compound & symmetry & system & lab value & functional & remark & result \\
\hline
Pb2SSe & P2/m & - & - & PBEsol & - & unit cell dimension a 7.350 Å; b lattice parameter 4.244 Å; c 10.40 Å \\
zirconium(IV) silicate (100) & I$\bar{4}$m2, No. 119 & thickness t = 7.4 Å & - & PBE & - & electron affinity 2.84 eV \\
elemental barium & Im$\bar{3}$m, No. 229 & - & Poisson's ratio = 0.28 (bcc, polycrystal, derived from measured elastic moduli) & revPBE & - & VRH Poisson's ratio 0.191 \\
MoW$_{3}$O$_{12}$ & P4, No. 75 & Nb substitutional on W (NbW) (site 3 of 3), 1-in-6 replacement & - & PET-OMAD-S (machine-learned potential) & - & substitution energy -0.10 eV \\
Cu3Au-type InLa$_{3}$ & - & - & a = 5.07 Å (L1_2) & r2SCAN & - & unit cell dimension a 5.076 Å \\
TiHfGe$_{2}$Te$_{8}$ & Cm, No. 8 & 2D sheet, number of layers: 2 & - & r²SCAN+rVV10 & - & calculated smallest valence-to-conduction band gap at the same k-point 0.616 eV \\
Cr4S3Se3 & R3 & neutral Cr vacancy (site 2 of 4), 30-atom cell, from the pure elements & - & PBEsol & - & formation energy 1.79 eV \\
Nb3Sb & Pm-3n & - & - & PBE & - & bulk modulus B$_{0}$ 172 GPa \\
MoVAs$_{2}$ (10$\bar{1}$0) & P$\bar{3}$m1, No. 164 & thickness t = 11.4 Å & - & LDA & - & work function Φ 4.92 eV \\
W2Mo2Se3STe4 & - & sheet & - & GLLB-SC & doubtful & directionally averaged hole effective mass (harmonic mean) 0.659 m0 \\
InGaO3 & R3c & - & - & r2SCAN & - & unit cell dimension a 5.265 Å; c 13.82 Å \\
BiSbSeTe$_{2}$ & R3m, No. 160 & 2D sheet, 1-layer slab & - & HSE06@PBE & doubtful & ionization potential 5.25 eV \\